Computed values

Formula & Space group & System & Theory & Remark & Result \\
\hline
HfZrO4 & Pc & Si on Hf's site next to a vacancy of O, polar orthorhombic phase, Hf and Zr in alternate (001) planes, charge -2, at a 3-fold site of O, C1 symmetry & DFT (r2SCAN) & - & ⟨d(Si–O)⟩ over 2 O neighbors of the defect Si 1.733 Å; total spin moment m_spin 0 Bohr magnetons \\
Co & P63/mmc & cleavage through a sheet of Ta on Co sites in the (0001) plane, 4.78 Ta per nm² or 1 per 4 primitive cells of the plane, neutral cell, cut between atomic planes 1.98 Å apart & DFT (PBEsol) & - & decohesion stress at 2.2 Å opening without atomic relaxation 6.50 GPa \\
amorphous indium gallium zinc oxide with an atomic ratio of In:Ga:Zn = 2:3:1 & - & In atom (neighbours O at 2.03, 2.07, 2.09, 2.16 and 2.49 Å; nearest metal Zn at 3.09 Å; 4.51 Å from the defect) at an O vacancy holding one H (charge 0; as H on metal; the missing O was bonded to 2 In and 2 Ga; nearest metals Ga at 2.0 Å, In at 2.1 Å, Ga at 2.2 Å, In at 2.2 Å and Zn at 3.4 Å) & HSE06 on r2SCAN geometries & a learned potential made the glass; it may ionize in a larger cell; this form is never the stable one in HSE06 & s contribution to the local spin moment in the PAW sphere 0.009 electrons; p-projected spin density integrated over the atomic PAW sphere 0.004 electrons; d-orbital spin population in the atom's PAW sphere 0.000 electrons \\
elementary step SiH₃Cl(ads) → SiH₃(ads) + Cl(ads) on CsCl-structured RuSi(110) terminated by both Ru and Si, at Ru precoverage of 16.5 nm⁻² & - & surface cell area 0.97 nm² & harmonic transition-state theory on rev-vdW-DF2 & this method missed its lab check on clean surfaces' barriers; the surface itself rearranges; the program warned about an electronic state; only an estimate, as no saddle converged; may be too fast, as any rise to the separated fragments isn't counted; a reactant or product has no intact minimum & log10 of the reverse rate constant in s⁻¹ at 300 °C, per site at unit coverages -14.1 \\
gas-phase silylation reaction Ta(N(CH₃)₂)5 + Si₂H₆ → Ta(N(CH₃)₂)4(SiH₃) + SiH₃N(CH₃)₂ & - & - & ωB97M-V//ωB97X-D3(BJ) & not checked against measurements & singlet TS enthalpy relative to isolated reactants (T = 298 K) 91.9 kJ mol⁻¹ \\
adsorbate-free, TiO₂-terminated (001) slab of tetragonal SrTiO₃ & - & etch step SOCl2(g) → 2 Cl (each on 1 Ti) + SO (on 2 O and 1 Ti) (SOCl2 breaking its S-Cl bond), 1.21 nm² surface cell & rev-vdW-DF2//r2SCAN+rVV10 & not checked against measurements & reaction energy relative to the separated reactants -3.14 eV \\
hexagonal wurtzite Al₀.₆₇Sc₀.₃₃N(0001) slab between the Ti-terminated (111) surfaces of two TiN electrodes shorted together & - & 8 cation planes thick, ordered alloy with zigzag chains of the rarer cation, rock-salt TiN strained to fit the film, abrupt single-domain model, with Sc in place of all the outermost cations at its top interface, polarized away from the top interface & PBEsol on r2SCAN+rVV10 geometries & the same calculation in HSE06 missed its lab check; the electrode is strained by up to 5.6%; carriers spilled into the film in r2SCAN+rVV10, so barriers and fields reflect a pinned band edge, not the interface & conduction-band offset from the electrode Fermi level (P away from the interface) -0.59 eV; n-type SBH (polarization into the interface) 1.62 eV; hole Schottky barrier height with polarization pointing away from the interface 3.65 eV; hole injection barrier at the electrode to which the polarization points 1.44 eV \\
Ga on As's site near the interface of Al2O3 on As-terminated GaAs(001) & - & 6.5 Å into the GaAs from interface 2, the lower As-terminated (001) face of GaAs against Al2O3, at a site bonded to 4 Ga & hybrid DFT (HSE06) & one site in one model; this method missed its lab check & trap energy ET − Ev in GaAs band-edge reference, vertical transition -1 → -2 1.04 eV; energy gained by relaxing the defect in charge state -2 from the geometry of charge state -1 0.24 eV; trap energy ET − Ev in GaAs band-edge reference, vertical transition -2 → -1 0.57 eV; energy gained by relaxing the defect in charge state -1 from the geometry of charge state -2 0.23 eV; mass-weighted displacement ΔQ between charge states -1 and -2 2.6 amu^½ Å \\
amorphous In2O3 & - & O atom (neighbours In at 2.08 Å (which has 5 O), In at 2.20 Å (6 O), In at 2.29 Å (5 O), In at 2.45 Å (6 O); 2.32 Å from the defect) at an O vacancy (charge +2; the missing O was bonded to 4 In; nearest metals In at 2.5 Å, In at 2.5 Å, In at 2.5 Å, In at 2.7 Å and In at 3.5 Å), 1 eV broadening, energy scale calibrated to ZnO's measured peak & r2SCAN with half a core hole & such values missed their lab check; a learned potential made the glass & leading-edge position of the O K-edge XAS at σ_abs = 0.25 Mb 530.40 eV; intensity-weighted mean energy of the O K-edge absorption (528–548 eV) 538.04 eV; 1st peak energy in O K-XANES (of 3 peaks) 533.3 eV; position of the 2nd of 3 oxygen K-edge absorption peaks 539.4 eV; O K-edge absorption peak energy (3rd of 3 peaks) 545.2 eV \\
amorphous In-Ga-O with In:Ga = 3:1 & - & O atom (bonded to 3 In; to 4 In without the defect; 3.12 Å from the defect) at an O vacancy with one H 3.2 Å away (charge -1; as H on metal; the missing O was bonded to 4 In; the metals nearest to the vacant site are In at 1.8 Å, In at 1.8 Å, In at 2.4 Å, In at 3.8 Å and In at 3.8 Å) & LAK on r2SCAN geometries & such values missed their lab check; a learned potential made the glass; metals trap two of the electrons, and in HSE06 such forms are almost never as stable as charge +1; the sign means little, as η is near 1 & ¹⁷O quadrupolar coupling constant C_Q -4.01 MHz \\
a free-standing (001) film of 6 cation layers cut from monoclinic (P21/c) ZrO2 & - & 2×1 cell, bare, doped with 1 Nb for Zr and 1 N for O per 54 Å² cell, dopants in the middle layers & r2SCAN on r2SCAN+rVV10 geometries & not checked against measurements & Nb doping energy relative to monoclinic NbON as reactant and monoclinic ZrO₂ as product 0.520 eV per Nb; unsigned change in vacuum-level step relative to the undoped film 0.17 eV \\
pristine copper (100) substrate & - & N atom (bonded to 2 C and Hf, and to Cu of the surface; one of 3 alike) of intact adsorbed HfCp(NMe2)3, adsorption density 0.99 nm⁻² & r2SCAN on r2SCAN+rVV10 geometries & - & ground-state partial charge on N from Bader analysis -1.25 e; Bader charge on N in the core-hole state, including the charge of the hole -1.20 e; Bader electrons gained by the adsorbate upon core-hole creation (overestimates the charge transfer) 0.60; range of initial-state N 1s core-level shifts among like atoms (max − min) 0.07 eV \\
exit-channel complex of the gas-phase HfI₄ + Al(C₂H₅)₃ → Hf(C₂H₅)I₃ + Al(C₂H₅)₂I ligand exchange & - & total electron spin 0 & ωB97M-V//ωB97X-D3(BJ) & not checked against measurements & enthalpy at 298 K with respect to the infinitely separated reactants -90.7 kJ mol⁻¹ \\
(101) face of low cristobalite (SiO₂) bearing 4.9 Cl atoms per nm² & - & etch step (*O)2SiCl2 + Cl2(g) → (*O)SiCl3 + *OCl (Cl2 breaking the Si-O back bond; once the site has reacted with 1 HCl), 1.63 nm² surface cell & RPBE//r2SCAN+rVV10 & not checked against measurements & binding energy of the reactant to the surface (negative if bound) 0.22 eV; product energy relative to the separated reactants 2.00 eV \\
α-phase Al₂O₃(0001) surface after hydroxylation, with an areal density of bridging OH of 15.3 nm⁻² & - & reaction Cr(CO)6 → Cr(CO)5* + CO (neutral ligand's displacement), 1.37 nm² surface cell & transition-state theory on rev-vdW-DF2//r2SCAN+rVV10 & not checked against measurements; the saddle may be that of another motion & lg(r/s⁻¹) per free surface site, gas → TS, 1 Torr, 100 °C -15.8; lg(r/s⁻¹) per free surface site, gas → TS, 1 Torr, 200 °C -12.0; lg(r/s⁻¹) per free surface site, gas → TS, 1 Torr, 300 °C -9.5; lg(r/s⁻¹) per free surface site, gas → TS, 1 Torr, 400 °C -7.7; log10 of the rate coefficient in s⁻¹ for crossing the barrier out of the adsorbed state at 100 °C -8.3; log10 of the rate coefficient in s⁻¹ for crossing the barrier out of the adsorbed state at 200 °C -3.7 \\
AsH₃ on hydroxyl-covered monoclinic HfO₂ (1̄11) with μ1-OH, bridging OH and H₂O densities of 2.3, 2.3 and 2.3 nm⁻², respectively & - & adsorbed as the whole molecule, 0.76 per square nanometre & RPBE-D3//r2SCAN+rVV10 & not checked against measurements & adsorbate binding energy Eb (more negative = stronger binding) -0.45 eV \\
diffusion of the pair of substitutional Ag and a vacancy on Si sites along the (112)[1-10] symmetric tilt grain boundary in C11b WSi2 & - & - & DFT (PBEsol) & not checked against measurements & barrier height for diffusive migration along [111̄] 3.43 eV \\
diffusion of the pair of substitutional Cu and a vacancy on Si sites along the (112)[1-10] symmetric tilt grain boundary in C11b MoSi2 & - & - & RPBE & not checked against measurements & defect formation energy at the boundary minus that of the same defect in bulk MoSi₂ -1.89 eV \\
a-SiO_x with x = 1.5 (simulation cell: Si₄₄O₆₆) & - & one NH3 molecule, min.-energy site, 1 cell, d(center–nearest atom) = 2.47 Å in pristine glass, min. contact d(N···Si) = 2.18 Å & PBE0-D3(BJ) on r2SCAN+rVV10 geometries & not checked against measurements; the glass is a bond-switching model & E_sol (vs. free gas, < 0 if bound) -0.68 eV \\
the aqueous conversion of [Hg(SO4)(OH)(H2O)2]⁻ (distorted seesaw, singlet, ligand bound by 1 sulfuryl O) to [Hg(SO4)(OH)]⁻ (linear, singlet, ligand bound by 1 sulfuryl O) & - & balanced by liquid water; ligand, in any protonation state: sulfate & PBE0-D3(BJ)/SMD//B3LYP-D4 with no outer waters & not checked against measurements & ΔG°(25 °C) -10.9 kJ mol⁻¹ \\
NbN & P6̄m2 & La in solid solution, Δμi ≤ 0 and vacancy E_f ≥ 0 as the only bounds on the rich limits, no limits from other compounds & PBEsol on r2SCAN geometries & the same calculation in r2SCAN missed its lab check & equilibrium activation energy for diffusion by the Nb vacancy mechanism, relative to its most stable site (Nb-rich limit) 5.71 eV; equilibrium activation energy Q for diffusion via Nb vacancies in the N-rich limit, measured from its lowest-energy site 3.05 eV \\
interstitial hydrogen in a stack of a-HfO₂ and a-SiO₂ between (001)-oriented TiN electrodes, enriched by 1.7 O atoms per nm² & - & 4.0 Å from the electrode's outer plane at interface 1 (with the amorphous HfO2), in the amorphous HfO2, 8.6×10¹³ per cm² & LAK & one site in one model; includes a wider rearrangement of the stack; only one void was searched; not checked against measurements & defect formation energy at the electrode Fermi level, referenced to H₂ molecules -0.13 eV \\
wurtzite GaN & P6₃mc & Sc_Ga–Cd_Ga pair, charge 0, spin 1/2, about Cs symmetry, nucleus: N with 2 Ga at 1.89 Å, 1 Sc at 2.04 Å and 1 Cd at 2.14 Å, 3.49 Å from the atom with the most spin & hybrid DFT (HSE06) & - & ¹⁴N HFC principal value Aii (lowest in magnitude) -1.92 MHz; ¹⁴N principal hyperfine coupling constant (middle by magnitude) -1.98 MHz; largest-magnitude principal component of the nitrogen-14 hyperfine interaction 8.59 MHz; core spin-polarisation contribution to the ¹⁴N Fermi contact term -3.48 MHz \\
ZrSiO4 & I41/amd & interstitial H, net spin 0 μB at charge +1 and 1 μB at charge 0 & DD-r2SCAN & one charge is never the lowest (negative U); such barriers missed their lab check, and real ones can be far lower & Marcus activation energy for electron capture by the defect in charge state +1 0.03 eV \\